Simulation summary

## CaGaH5 (space group P21), +1% biaxial strain in the (001) plane
HSE06 results
remark: without LO-TO splitting
highest phonon wavenumber at q = 0 (without LO–TO splitting): 1947 1/cm

## MoN4Sc2 (space group Fddd)
HSE06 results
enthalpy of formation: -1.1 eV per atom

## AgGaIn (space group Ima2)
r2SCAN results
V/N: 20 Å^3/atom

## CuTe2Y (space group P3m1)
PET-OMAD-S (machine-learned potential) results
V/N: 27 Å^3/atom